DFT results

With PET-OMat-S (machine-learned potential), we obtain for orthorhombic palladium platinum sulfide PdPtS4 (space group Fdd2) (remark: doubtful: the cell and its end members may not have kept one structure) an energy of mixing ΔE_mix (reference states: PtS2 and PdS2, both in space group Pnnm) of 16.2 meV atom⁻¹. Calculations on PdPt3S8 (space group C2/m) with hybrid DFT (HSE06) (remark: doubtful: it includes the strain energy of another functional's geometry) yield an energy of mixing ΔE_mix (reference states: PtS2 and PdS2, both in space group Pnnm) of 68.17 meV atom⁻¹.